boron nitride (P63/mmc), mode I cleavage on (10-10), layered hexagonal structure, cleaved between atomic planes separated by 1.44 Å, each surface terminated by both B and N / r2SCAN+rVV10 / traction at a rigid opening displacement of 1.4 Å 38.8 GPa / traction at a rigid opening displacement of 1.9 Å 16.9 GPa / traction at a rigid opening displacement of 2.6 Å 5.28 GPa / traction at a rigid opening displacement of 3.6 Å 0.97 GPa
cobalt disilicide (Fm-3m), mode I cleavage on (110), cubic fluorite lattice, fracture between atomic layers initially separated by 1.88 Å, both terminating layers containing cobalt and silicon / r²SCAN / traction at a rigid opening displacement of 1.05 Å 20.8 GPa / traction at a rigid opening displacement of 1.4 Å 12.6 GPa / traction at a rigid opening displacement of 1.9 Å 5.43 GPa / traction at a rigid opening displacement of 2.6 Å 1.98 GPa / traction at a rigid opening displacement of 3.6 Å 0.59 GPa
tungsten monocarbide (P-6m2), mode I cleavage on (0001), WC prototype, cleavage through the 1.42 Å interlayer gap, complementary C and W terminations / r²SCAN / traction at a rigid opening displacement of 0.15 Å 52.8 GPa / traction at a rigid opening displacement of 0.3 Å 83.0 GPa / traction at a rigid opening displacement of 0.45 Å 96.6 GPa / traction at a rigid opening displacement of 0.55 Å 98.8 GPa / traction at a rigid opening displacement of 0.6 Å 98.2 GPa / traction at a rigid opening displacement of 0.8 Å 88.7 GPa
cobalt metal (P63/mmc), (0001) cleavage with Fe replacing Co atoms at the fracture plane, Fe areal density 4.78 nm⁻², i.e. 1 per 4 in-plane primitive cells, uncharged cell, interlayer spacing 1.98 Å at the cut / PBEsol / traction at a rigid opening displacement of 0.25 Å 27.9 GPa / traction at a rigid opening displacement of 0.45 Å 35.3 GPa / traction at a rigid opening displacement of 0.55 Å 36.0 GPa / traction at a rigid opening displacement of 0.65 Å 35.4 GPa / traction at a rigid opening displacement of 0.9 Å 30.5 GPa / traction at a rigid opening displacement of 1.4 Å 18.2 GPa